First-principles data

ordered Mg0.5Cd0.25Hg0.25Te (I-4) was studied in PET-OMAD-S (machine-learned potential), where its formation energy from the elements equals -0.53 eV atom⁻¹.
Within LDA, Y2IrNiAl (Imm2) (remark: doubtful: it includes the strain energy of another functional's geometry) is found to have a formation energy from the elements of -0.74 eV atom⁻¹.
Mo2VS3Se3 (Cm) was studied in PET-OMAD-S (machine-learned potential) (remark: doubtful: it includes the strain energy of another functional's geometry), where its formation energy from the elements equals -0.86 eV atom⁻¹.
Within rev-vdW-DF2, InGaTe3 (Cmc2_1) is found to have a formation energy from the elements of -0.24 eV atom⁻¹.
ordered CdSn0.5Ge0.5P0.5Sb1.5 (P1) was studied in PBEsol+D3(BJ) (remark: doubtful: it includes the strain energy of another functional's geometry), where its formation energy from the elements equals 0.10 eV atom⁻¹.
Within HSE06, BaAg2In2 (P4/nmm) (remark: doubtful: it includes the strain energy of another functional's geometry) is found to have a formation energy from the elements of -0.32 eV atom⁻¹.
Within r2SCAN, ordered Hf0.25Zr0.125Ti0.625N (R3m) is found to have a formation energy from the elements of -1.89 eV atom⁻¹.
Within MS-PBEl, Mn6GeGa (Amm2) (remark: doubtful: it includes the strain energy of another functional's geometry) is found to have a formation energy from the elements of -0.07 eV atom⁻¹.
Within PBEsol, Sc3PdAg2 (P4/mmm) is found to have a formation energy from the elements of -0.50 eV atom⁻¹.
Within MACE-MPA-0 (machine-learned potential), BeHgZn3Te5 (Imm2) is found to have a formation energy from the elements of -0.39 eV atom⁻¹.
Sr3Co2O4Cl2 (I4/mmm) was studied in LDA (remark: doubtful: it includes the strain energy of another functional's geometry), where its formation energy from the elements equals -2.37 eV atom⁻¹.
Within rev-vdW-DF2, Hf4C2AsSe (P-6m2) (remark: doubtful: it includes the strain energy of another functional's geometry) is found to have a formation energy from the elements of -1.20 eV atom⁻¹.
Within r2SCAN, BiFeO3 (R-3c) is found to have a formation energy from the elements of -1.38 eV atom⁻¹.
Ga3PAs2 (Cc) was studied in HSE06, where its formation energy from the elements equals -0.48 eV atom⁻¹.
Within PET-OMat-S (machine-learned potential), In4Al3N7 (I-4m2) is found to have a formation energy from the elements of -0.53 eV atom⁻¹.
Pd3Cu4 (R-3) was studied in r2SCAN (remark: doubtful: it includes the strain energy of another functional's geometry), where its formation energy from the elements equals -0.13 eV atom⁻¹.